DFT results

Formula & Symmetry & Method & Result \\
\hline
Hf2ZrFe4Si4 & Immm & r²SCAN & nearest neighbours (Fe–Si) 2.35 Å; nearest neighbours (Hf–Si) 2.74 Å; nearest neighbours (Zr–Si) 2.78 Å \\
AgBr$_4$KLi$_2$ & I$\bar{4}$2m, no. 121 & r2SCAN+rVV10 & nearest neighbours (Li–Br) 2.55 Å; nearest neighbours (Ag–Br) 2.70 Å; nearest neighbours (K–Br) 3.10 Å \\
YNiCu2Ga4 & R-3m & r²SCAN & nearest neighbours (Cu–Ga) 2.47 Å; nearest neighbours (Ni–Ga) 2.50 Å; nearest neighbours (Y–Ga) 2.98 Å \\
rock-salt GeS & Fm-3m & r²SCAN & nearest neighbours (Ge–S) 2.70 Å \\
PtPu$_2$ & Pnma, no. 62 & r²SCAN & nearest neighbours (Pu–Pt) 2.92 Å \\
NiP$_2$S$_6$ & C2, no. 5 & r2SCAN+rVV10 & nearest neighbours (P–S) 2.03 Å; nearest neighbours (Ni–S) 2.32 Å \\
PdSc$_6$Zn$_3$ & P2$_1$/m, no. 11 & r²SCAN & nearest neighbours (Sc–Pd) 2.73 Å; nearest neighbours (Sc–Zn) 2.77 Å; nearest neighbours (Sc–Sc) 2.97 Å \\
HfRu$_2$V & Fm$\bar{3}$m, no. 225 & r²SCAN & nearest neighbours (Hf–Ru) 2.70 Å; nearest neighbours (V–Ru) 2.70 Å \\
Br$_8$EuK$_6$ & Fm$\bar{3}$m, no. 225 & r2SCAN+rVV10 & nearest neighbours (Eu–Br) 3.02 Å; nearest neighbours (K–Br) 3.26 Å \\
Cl$_8$InNaSr$_2$ & P2/m, no. 10 & r2SCAN+rVV10 & nearest neighbours (In–Cl) 2.52 Å; nearest neighbours (Na–Cl) 2.66 Å; nearest neighbours (Sr–Cl) 2.81 Å \\
Cu$_3$O$_{12}$Ru$_4$ & Im$\bar{3}$, no. 204 & r2SCAN+U & nearest neighbours (Cu–O) 1.91 Å; nearest neighbours (Ru–O) 1.96 Å \\
AcHI$_2$ & R3m, no. 160 & r2SCAN+rVV10 & nearest neighbours (Ac–H) 2.53 Å; nearest neighbours (Ac–I) 3.37 Å \\
ordered Mg$_{0.2}$Zn$_{0.8}$Cu & P4/mmm, no. 123 & r²SCAN & nearest neighbours (Cu–Zn) 2.51 Å; nearest neighbours (Mg–Cu) 2.71 Å \\
BiPd$_6$Se$_2$ & I4mm, no. 107 & r²SCAN & nearest neighbours (Pd–Se) 2.41 Å; nearest neighbours (Pd–Bi) 2.89 Å \\
Al$_3$Ru$_4$Ti & I4/mmm, no. 139 & r²SCAN & nearest neighbours (Ru–Al) 2.58 Å; nearest neighbours (Ti–Ru) 2.62 Å \\
Cu$_8$FeO$_{22}$Sr$_6$Y$_3$ & P2/m, no. 10 & r2SCAN+U & nearest neighbours (Cu–O) 1.82 Å; nearest neighbours (Fe–O) 1.87 Å; nearest neighbours (Y–O) 2.36 Å; nearest neighbours (Sr–O) 2.66 Å \\